Simulation summary

| Formula | Functional | Result |
|---|---|---|
| oxygen on a monolayer of Al on Li on Al(111) at +2% strain | PET-MAD (a learned potential) | ΔE_ads(O, θ = 1/4 ML) -5.43 eV; O adsorption energy (θ = 1/4 → 1/2 ML) -5.63 eV; differential O chemisorption energy (1/2 → 1 ML) -6.29 eV; O–surface stretching frequency at 1/4 ML 323 cm-1 |
| O adsorbed on the Os/Rh/Os(0001) sandwich structure | the mean of r²SCAN and BEEF-vdW | ΔE_ads(O, θ = 1/4 ML) -2.67 eV; O adsorption energy (θ = 1/4 → 1/2 ML) -2.34 eV; differential O chemisorption energy (1/2 → 1 ML) -1.63 eV; work function shift at 1/4 ML coverage -0.046 eV; O–surface stretching frequency at 1/4 ML 503 cm-1; energy of interchanging the first and second layers of the O-covered surface -0.10 eV atom⁻¹ |
| +6%-strained Ir(1 ML)/Cu(111) surface with adsorbed oxygen | PET-MAD (a learned potential) | ΔE_ads(O, θ = 1/4 ML) -3.48 eV; O adsorption energy (θ = 1/4 → 1/2 ML) -2.66 eV; differential O chemisorption energy (1/2 → 1 ML) -0.855 eV; O–surface stretching frequency at 1/4 ML 563 cm-1 |
| O/Pb(111) system at an applied strain of +4% | PET-MAD (a learned potential) | ΔE_ads(O, θ = 1/4 ML) -2.45 eV; O adsorption energy (θ = 1/4 → 1/2 ML) -2.60 eV; differential O chemisorption energy (1/2 → 1 ML) -2.66 eV; O–surface stretching frequency at 1/4 ML 254 cm-1 |
| oxygen on Fe(110) at -3% strain | r²SCAN (VASP) | ΔE_ads(O, θ = 1/4 ML) -3.61 eV; O adsorption energy (θ = 1/4 → 1/2 ML) -2.09 eV; differential O chemisorption energy (1/2 → 1 ML) -1.22 eV; work function shift at 1/4 ML coverage 0.14 eV; O–surface stretching frequency at 1/4 ML 485 cm-1 |
| O/Be(0001) system at an applied strain of +3% | r²SCAN (VASP) | ΔE_ads(O, θ = 1/4 ML) -4.13 eV; O adsorption energy (θ = 1/4 → 1/2 ML) -4.32 eV; differential O chemisorption energy (1/2 → 1 ML) -3.51 eV |
| chemisorbed O on 1 ML of Os on Ag-covered Au(111) strained by +1.5% | the mean of r²SCAN and BEEF-vdW | ΔE_ads(O, θ = 1/4 ML) -4.37 eV; O adsorption energy (θ = 1/4 → 1/2 ML) -3.50 eV; differential O chemisorption energy (1/2 → 1 ML) -1.96 eV; O–surface stretching frequency at 1/4 ML 321 cm-1; energy of interchanging the first and second layers of the O-covered surface 1.2 eV atom⁻¹ |
| O/Ir(111) system at an applied strain of +2% | HSE06 (our DFT code, free layers: 2, k points: 12, layers: 4) | ΔE_ads(O, θ = 1/4 ML) -1.88 eV; work function shift at 1/4 ML coverage 0.15 eV |